Task: estimate the DFT-HSE06 result for manganese substituting for molybdenum in Cr3Si-type Mo3Sn (1/24 substitution) (remark: doubtful).
Answer: net spin moment of the cell 3.159 μB